{"formula": "hydrolysis of the Si–N bond in the silicon nitride cluster model Si(NHSiH₃)₂(NH₂)-NH₂ by water in aqueous solution", "case": "in neat water with 3 additional explicit waters, associative route", "xc": "PBE0-D3(BJ)/SMD//B3LYP-D4", "remark": "this method missed its lab check; the change with temperature is unreliable; ωB97M-V's Si-N barriers are far below those from measured etch rates", "log10 of the Eyring rate constant per bond (s⁻¹) in pure water at 80 °C": 0.4, "log10 of the Eyring rate constant per bond (s⁻¹) in pure water at 160 °C": 1.1}
{"formula": "the aqueous cleavage of the Si-O bond of Si(CH3)3-OSi(OH)3 (a cluster model of a silylated oxide or low-k film) by NH2OH (by its O)", "case": "3 further explicit waters, etchant at 1 mol/L, direct path with no adduct", "xc": "PBE0-D3(BJ)/SMD//B3LYP-D4", "remark": "this method missed its lab check; the change with temperature is unreliable; a lower path may exist", "log10 of the Eyring rate constant per bond (s⁻¹) at 80 °C and 1 M etchant": -6.5}
{"formula": "the aqueous cleavage of the Si-H bond of Si(SiH3)(SnH3)(OH)-H (a cluster model of SiGeSn) by HF2⁻", "case": "3 further explicit waters, etchant at 1 mol/L, direct path with no adduct", "xc": "r²SCAN-D4/SMD//B3LYP-D4", "remark": "this method missed its lab check; the change with temperature is unreliable; a lower path may exist", "log10 of the Eyring rate constant per bond (s⁻¹) at 80 °C and 1 M etchant": -3.9}
{"formula": "ethylenediamine-assisted hydrolysis of the Si–Si bond in the silicon cluster model Si(SiH₃)(OH)₂-SiH₃ in aqueous solution", "case": "3 additional explicit water molecules, 1 M etchant, associative mechanism", "xc": "LC-ωPBE-D3(BJ)/SMD//B3LYP-D4", "remark": "this method missed its lab check; the change with temperature is unreliable", "log10 of the Eyring rate constant per bond (s⁻¹) at 80 °C and 1 M etchant": 3.1}
{"formula": "aqueous cleavage of the Si-O bond of SiF3-OAs(OH)2 (a cluster model of arsenic-doped oxide) by acid hydrolysis with H3O⁺", "case": "3 additional explicit water molecules, 1 M etchant, associative mechanism", "xc": "r²SCAN-D4/SMD//B3LYP-D4", "remark": "this method missed its lab check; the change with temperature is unreliable; probably too high, as the hydronium must stay beside the bond", "log10 of the Eyring rate constant per bond (s⁻¹) at 80 °C and 1 M etchant": 4.0, "log10 of the Eyring rate constant per bond (s⁻¹) at 160 °C and 1 M etchant": 3.6}
{"formula": "aqueous oxidation of the Si-H bond of Si(BH3⁻)(SiH3)(OH)-H (a cluster model of silicon with boron) by H2O2", "case": "extra explicit H2O: 3, etchant: 1 mol/L, mechanism: one-step oxidation", "xc": "r²SCAN-D4/SMD//B3LYP-D4", "remark": "this method missed its lab check; the change with temperature is unreliable; B3LYP-D4 and ωB97M-V disagree, so the saddle may be misplaced", "log10 of the Eyring rate constant per bond (s⁻¹) at 80 °C and 1 M etchant": 0.8}
{"formula": "Si-Br cleavage by HF(aq) in SiH₃-Br", "case": "3 additional explicit water molecules, 1 M etchant, associative mechanism", "xc": "LC-ωPBE-D3(BJ)/SMD//B3LYP-D4", "remark": "this method missed its lab check; the change with temperature is unreliable", "log10 of the Eyring rate constant per bond (s⁻¹) at 80 °C and 1 M etchant": 7.7}
{"formula": "aqueous-phase reaction of F⁻/NH₄⁺ with the low-k OSG model cluster Si(CH₃)(OH)₂–OSiH₃ that breaks the Si–O bond", "case": "extra explicit H2O: 3, etchant: 1 mol/L, preassociated, mechanism: associative", "xc": "PBE0-D3(BJ)/SMD//B3LYP-D4", "remark": "this method missed its lab check; the change with temperature is unreliable", "log10(k_Eyring/s⁻¹) per bond at 80 °C with 1 mol/L pre-associated etchant": 1.5}
{"formula": "aqueous-phase scission of the tantalum–oxygen bond in TaO(OH)₂-OTaO(OH)₂ (a molecular model for Ta₂O₅) by the Cl⁻ ion", "case": "plus 3 explicit H2O, etchant conc. 1 M, route beginning with attachment of the incoming group to the metal", "xc": "PBE0-D3(BJ)/SMD//B3LYP-D4", "remark": "this method missed its lab check; the change with temperature is unreliable; the metal has fewer neighbors than in many solids, so may react far more easily than its film; the metal may hold too few waters; ωB97M-V's barriers on metals are below measured ones; forms with a further bridge, which can be much lower, were left out", "log10 of the Eyring rate constant per bond (s⁻¹) at 80 °C and 1 M etchant": 4.4}
{"formula": "the aqueous cleavage of the Hf-N bond of Hf(OH)3-NHHf(OH)3 (a cluster model of the oxidised surface of a nitride of Hf) by water", "case": "3 further explicit waters, in pure water, hydrolysis", "xc": "LC-ωPBE-D3(BJ)/SMD//B3LYP-D4", "remark": "this method missed its lab check; the change with temperature is unreliable; the metal has fewer neighbors than in many solids, so may react far more easily than its film; the metal may hold too few waters; ωB97M-V's barriers on metals are below measured ones; forms with a further bridge, which can be much lower, were left out", "log10 of the Eyring rate constant per bond (s⁻¹) in pure water at 80 °C": 5.4, "log10 of the Eyring rate constant per bond (s⁻¹) in pure water at 160 °C": 6.9}
{"formula": "H₃O⁺-assisted cleavage of the Si–N bond of Si(NH₂)₃-NHSi(NH₂)₃ (a Si3N4 model cluster) by HF in water", "case": "extra explicit H2O: 3, etchant: 1 mol/L, preassociated, mechanism: associative", "xc": "PBE0-D3(BJ)/SMD//B3LYP-D4", "remark": "this method missed its lab check; the change with temperature is unreliable; probably overstates the barrier, as another protonated group would leave first; ωB97M-V's Si-N barriers are far below those from measured etch rates", "log10(k_Eyring/s⁻¹) per bond at 80 °C with 1 mol/L pre-associated etchant": 4.6}
{"formula": "H₃PO₄-facilitated water attack on cluster-modeled SiO₂ (SiF₃-OSiH₃) with Si-O bond rupture in an aqueous medium", "case": "3 additional explicit water molecules, 1 M etchant, associative mechanism", "xc": "PBE0-D3(BJ)/SMD//B3LYP-D4", "remark": "this method missed its lab check; the change with temperature is unreliable", "log10 of the Eyring rate constant per bond (s⁻¹) at 80 °C and 1 M etchant": 4.2, "log10 of the Eyring rate constant per bond (s⁻¹) at 160 °C and 1 M etchant": 4.0}
{"formula": "aqueous cleavage of the Si-O bond of Si(OH)-O at a corner of the cage Si4O6, whose other corners bear H (a cluster model of SiO2) by OH⁻", "case": "3 additional explicit water molecules, 1 M etchant, associative mechanism", "xc": "ωB97M-V/C-PCM//B3LYP-D4", "remark": "this method missed its lab check; the change with temperature is unreliable", "log10 of the Eyring rate constant per bond (s⁻¹) at 80 °C and 1 M etchant": 3.5}
{"formula": "Si-N cleavage reaction in the SiN_x wet etch by aqueous HF (model cluster Si(NH₂)₂F-NHSiH₃)", "case": "no further explicit waters, etchant at 1 mol/L, associative path", "xc": "r²SCAN-D4/SMD//B3LYP-D4", "remark": "this method missed its lab check; the change with temperature is unreliable; probably overstates the barrier, as another protonated group would leave first; ωB97M-V's Si-N barriers are far below those from measured etch rates", "log10 of the Eyring rate constant per bond (s⁻¹) at 80 °C and 1 M etchant": -5.7}
{"formula": "cleavage of the Si-N bond in Si(NH₂)₃-NHSiF₃ (a Si3N4 model cluster) by aqueous F⁻", "case": "3 additional explicit water molecules, 1 M etchant, associative mechanism", "xc": "PBE0-D3(BJ)/SMD//B3LYP-D4", "remark": "this method missed its lab check; the change with temperature is unreliable; ωB97M-V's Si-N barriers are far below those from measured etch rates", "log10 of the Eyring rate constant per bond (s⁻¹) at 80 °C and 1 M etchant": -0.1}
{"formula": "aqueous cleavage of the Al-O bond of [Al(OH)3-OSi(OH)3]⁻ (a cluster model of a silicate of Al) by acid hydrolysis with H3O⁺", "case": "explicit solvation by 3 extra waters, 1 molar etchant, hydrolytic mechanism", "xc": "PBE0-D3(BJ)/SMD//B3LYP-D4", "remark": "this method missed its lab check; the change with temperature is unreliable; the metal has fewer neighbors than in many solids, so may react far more easily than its film; the metal may hold too few waters; ωB97M-V's barriers on metals are below measured ones; forms with a further bridge, which can be much lower, were left out", "log10 of the Eyring rate constant per bond (s⁻¹) at 80 °C and 1 M etchant": 5.8, "log10 of the Eyring rate constant per bond (s⁻¹) at 160 °C and 1 M etchant": 7.0}